Computed values

Formula, Case, Theory, Remark, Transition level above valence band of In0.5Ga0.5As (+2/+1) [eV], Transition level above valence band of In0.5Ga0.5As (+1/0) [eV]
As on Ga's site near the interface of Al2O3 on In0.5Ga0.5As(110), "9.1 Å into the In0.5Ga0.5As from interface 2, the lower (110) face of In0.5Ga0.5As against Al2O3, at a site bonded to 4 As", DFT (r2SCAN), one site in one model; one charge is only metastable; the same calculation in HSE06 missed its lab check, -0.07, 0.30